Compound	Space group	Case	Method	Remark	Result
CoFeRh2Ti8	I4/mmm	-	PBEsol	-	energy of formation -0.46 eV per atom
Y3Pd12Ag	P4/mmm	neutral Pd vacancy (site 1 of 5), 32-atom cell	HSE06	-	density of states within about 0.4 eV of the Fermi level 0.395 states/eV per atom
Pd2Pt5Y	Pbam	Zn-on-Pd substitution, site fraction 1/8	PBEsol	-	substitution energy -0.72 eV
Mg2Sc2MnS6	C2/m	(110) surface, 5.2 Å film	r2SCAN	-	net moment 0.45 μB per atom
scheelite-type GeO4U (001) surface	-	film 5.5 angstroms in thickness	r2SCAN	doubtful: the cell isn't fully relaxed	electron affinity 3.99 eV
AgZnAsO4	I-4	(100) surface, 5.0 Å film	HISS+SOC	-	calculated band gap 4.72 eV
MgO8Ta2Ti	C2	Al-on-Ti substitution, site fraction 1/4	DD-RSH-CAM	-	calculated widest gap near the Fermi level 4.148 eV; calculated gap between filled and empty levels 0.274 eV; net spin moment of the cell 1 μB; largest spin moment on one atom 0.347 μB
GaPd9Sn2	P4/mmm	-	HSE06	-	elastic constant C33 208.3 GPa; elastic constant C44 72.94 GPa; Poisson's ratio (Hill average) 0.359
MoPt2-type Pt2W	-	-	PBEsol	-	calculated band gap 0.00 eV
Ti2MoSi2	P4/mbm	W substituting for Mo, 1 in 6	LDA	-	density of states within about 0.4 eV of the Fermi level 0.514 states/eV per atom
AsCuGeS	R3m	Ga-on-Ge substitution, site fraction 1/13	HSE06	doubtful: it includes the strain energy of another functional's geometry	substitution energy -0.44 eV
Ba2CdO2S2Zn (11-20) surface	P3m1	film 4.1 angstroms in thickness	r²SCAN+rVV10	-	electron affinity 1.66 eV
BaCaZn	C2/m	-	HSE06	-	density of states within about 0.2 eV of the Fermi level 0.933 states/eV per atom
Ag4Ga4TeSSe6	P1	-	PET-OMat-S (machine-learned potential)	-	energy of formation -0.34 eV per atom
AsBe2P3Si2	C2	-	MACE-MPA-0+D3(BJ) (machine-learned potential)	-	transverse speed of sound in a polycrystal 4.282 km/s; elastic Debye temperature 555.8 K
C4CrTi3	R-3m	neutral C monovacancy (next to 3 Cr and 3 Ti), vs. pure elements, 32 atoms/cell	PET-OMat-S (machine-learned potential)	-	defect formation energy -0.40 eV